* SrMgZn2Ga2 (P-3m1): LDA (VWN) DOS within ~0.2 eV of E_F 0.394 states/eV per atom